DFT results

Au on Si's site next to Bi on Si's site in diamond cubic Si (space group Fd-3m) (charge -1, spin 1/2, about C1 symmetry, nucleus: Si with 4 Si at 2.36 to 2.37 Å, 5.93 Å from the atom with the most spin) was studied in HSE06, where its integrated spin magnetization in the atom's Voronoi volume equals 0.039 electrons, its s-orbital spin population in the atom's PAW sphere equals 0.002 electrons, its p-orbital spin population in the atom's PAW sphere equals 0.009 electrons and its d-orbital spin population in the atom's PAW sphere equals 0.003 electrons. Within DD-PBE0 on HSE06 geometries, Y on Hf's site next to Y on Hf's site in HfO2 (space group Pca21) (charge -1, spin 1/2, about C1 symmetry, nucleus: Y with 7 O at 2.19 to 2.33 Å, part of the defect, 3.86 Å from the atom with the most spin) (remark: this charge is never the stable one; the electron may be partly the host's own) is found to have an integrated spin magnetization in the atom's Voronoi volume of -0.001 electrons. Within HSE06, Au at an interstitial site in 4H-silicon carbide (4H polytype, charge 0, spin 1/2, about C1 symmetry, nucleus: Si with 2 C at 1.79 to 1.83 Å, 1 Au at 2.15 Å and 2 Si at 2.45 to 2.49 Å, with the most spin) (remark: this charge is never the stable one) is found to have an integrated spin magnetization in the atom's Voronoi volume of 0.364 electrons, a s-orbital spin population in the atom's PAW sphere of 0.048 electrons, a p-orbital spin population in the atom's PAW sphere of 0.144 electrons and a d-orbital spin population in the atom's PAW sphere of 0.015 electrons. Within HSE06, a P monovacancy next to P-site N in ZB indium(III) phosphide (charge 0, spin 1/2, about C1 symmetry, nucleus: In with 1 N at 2.23 Å and 3 P at 2.58 to 2.59 Å, 3.72 Å from the atom with the most spin) (remark: this charge is never the stable one) is found to have an integrated spin magnetization in the atom's Voronoi volume of 0.018 electrons, a s-orbital spin population in the atom's PAW sphere of 0.007 electrons, a p-orbital spin population in the atom's PAW sphere of 0.013 electrons and a d-orbital spin population in the atom's PAW sphere of 0.002 electrons. Within DD-PBE0 on HSE06 geometries, Si on La's site next to a vacancy of O in hexagonal La2O3 (space group P-3m1) (charge +2, spin 1/2, on the O site with 6 La at a mean 2.73 Å, about Cs symmetry, nucleus: Si with 4 O at 1.65 to 1.68 Å, part of the defect, 6.0 Å from the atom with the most spin) is found to have an integrated spin magnetization in the atom's Voronoi volume of 0.001 electrons. Sn on Ga's site next to a vacancy of Ga in zinc-blende GaAs (space group F-43m) (charge 0, spin 1, about Cs symmetry, nucleus: As with 3 Ga at 2.44 to 2.46 Å, 3.71 Å from the atom with the most spin, mean of 2 alike) was studied in r2SCAN on HSE06 geometries (remark: probably depends on the cell's size), where its integrated spin magnetization in the atom's Voronoi volume equals 0.291 electrons. Within r2SCAN on HSE06 geometries, a Mg substitutional next to a Be substitutional in diamond (carbon) (charge +1, spin 1/2, about Cs symmetry, nucleus: C with 3 C at 1.48 to 1.52 Å and 1 Mg at 2.02 Å, with the most spin, mean of 2 alike) is found to have an integrated spin magnetization in the atom's Voronoi volume of 0.370 electrons. Within r2SCAN on HSE06 geometries, O-site S in monoclinic zirconium dioxide (charge -1, spin 1/2, on the O site with 3 Zr at a mean 2.09 Å, about C1 symmetry, nucleus: Zr with 7 O at 2.06 to 2.30 Å, 5.63 Å from the atom with the most spin) is found to have an integrated spin magnetization in the atom's Voronoi volume of 0.007 electrons. F on O's site next to Hf on Y's site in cubic Y2O3 (space group Ia-3) (charge -1, spin 1/2, on the Y site with 6 O at a mean 2.28 Å, about C1 symmetry, nucleus: F with 3 Y at 2.26 to 2.38 Å, part of the defect, 2.32 Å from the atom with the most spin) was studied in PBEsol on HSE06 geometries, where its integrated spin magnetization in the atom's Voronoi volume equals 0.005 electrons. C on O's site next to C on O's site in HfZrO4 (space group Pc) (polar orthorhombic phase, Hf and Zr in alternate (001) planes, charge -1, spin 1/2, on the O site with 2 Hf and 2 Zr at a mean 2.19 Å and the O site with 2 Hf and 2 Zr at a mean 2.19 Å, about C1 symmetry, nucleus: Hf with 6 O at 2.05 to 2.26 Å and 1 C at 2.33 Å, 3.57 Å from the atom with the most spin) was studied in HSE06 (remark: this charge is never the stable one), where its integrated spin magnetization in the atom's Voronoi volume equals 0.051 electrons, its s-orbital spin population in the atom's PAW sphere equals 0.002 electrons, its p-orbital spin population in the atom's PAW sphere equals 0.002 electrons and its d-orbital spin population in the atom's PAW sphere equals 0.039 electrons. Si on Ga's site next to a vacancy of Ga in zinc-blende GaP (space group F-43m) (charge 0, spin 1, about Cs symmetry, nucleus: P with 4 Ga at 2.36 to 2.38 Å, 3.85 Å from the atom with the most spin, mean of 2 alike) was studied in DD-PBE0 on HSE06 geometries, where its integrated spin magnetization in the atom's Voronoi volume equals 0.045 electrons. Within HSE06, Re on Ga's site in wurtzite GaN (space group P63mc) (charge +1, spin 1/2, about Cs symmetry, nucleus: Ga with 4 N at 1.93 to 1.97 Å, 3.15 Å from the atom with the most spin) is found to have an integrated spin magnetization in the atom's Voronoi volume of 0.000 electrons.